Simulation summary

With rev-vdW-DF2, we obtain for the reaction Al(CH2CHCH2)Cl2* → Al(CH2CHCH2)Cl* + Cl* on Al/Ir-terminated IrAl(110) (remark: this method missed its lab check) an activation barrier relative to the adsorbed reactant of 0.24 eV and an apparent activation energy relative to the gas-phase reactant of -2.66 eV.